| crystal | functional | remark | result |
|---|---|---|---|
| Ccce AuSn4(001) on top of P6_3/mmc C(0001) | r²SCAN+rVV10 | - | work of separation 0.28 J m-2; shortest distance across the interface 3.58 Å; ΔΦ (AuSn4 relative to C) 0.09 eV |
| I4/mmm Y2BiO2(101) on top of Pnma Ni2Si(100) | r²SCAN+rVV10 | - | work of separation 1.86 J m-2; shortest distance across the interface 1.98 Å; ΔΦ (Y2BiO2 relative to Ni2Si) -1.14 eV |
| Fd-3m Fe3O4(100) on top of Pa-3 RuS2(100) | r²SCAN+rVV10 | this method failed a lab check: work of separation | work of separation 1.45 J m-2 |
| P21/c La2SiO5(010) on P-4m2 InGaSb2(100) [zincblende (110)] | r²SCAN+rVV10 | - | work of separation 0.84 J m-2; shortest distance across the interface 2.20 Å; interfacial dipole energy -1.72 eV |
| P4/mbm Mo3B2(201) on top of Fm-3m MgO(100) | r²SCAN+rVV10 | this method failed a lab check: work of separation | work of separation 0.85 J m-2 |
| Fd-3m LiGa(100) on top of P6_3mc AlN(10-10) | r²SCAN+rVV10 | this method failed a lab check: work of separation | work of separation 1.46 J m-2 |
| P-1 HfZrO4(110) [baddeleyite (110)] on top of P2_1/c ZrO2(110) | r²SCAN+rVV10 | - | work of separation 3.47 J m-2; shortest distance across the interface 2.05 Å; interfacial dipole energy 0.05 eV |
| Au(111) on a Re-terminated ReB2(0001) substrate | r²SCAN+rVV10 | - | work of separation 3.26 J m-2; adhesion work (no more than twice the surface energy of the metal) 2.45 J m-2; wetting angle θ 0 deg; interlayer distance at the interface 2.44 Å |
| Pm-3m CuAu3(111) on Pm-3m YPt3(111) | r²SCAN+rVV10 | - | work of separation 3.28 J m-2; shortest distance across the interface 2.73 Å; ΔΦ (CuAu3 relative to YPt3) 0.67 eV |
| La(111) on a W-terminated W2B(001) substrate | r²SCAN+rVV10 | - | work of separation 3.28 J m-2; adhesion work (no more than twice the surface energy of the metal) 1.70 J m-2; wetting angle θ 0 deg; interlayer distance at the interface 2.48 Å |
| Fm-3m HfN(100) on P-421m BaSe3(001) | r²SCAN+rVV10 | this method failed a lab check: work of separation | work of separation 1.90 J m-2 |
| P6/mmm NbAu2(11-20) on top of P-6m2 ZrTe(10-10) | r²SCAN+rVV10 | - | work of separation 1.54 J m-2; shortest distance across the interface 2.76 Å; ΔΦ (NbAu2 relative to ZrTe) 0.51 eV |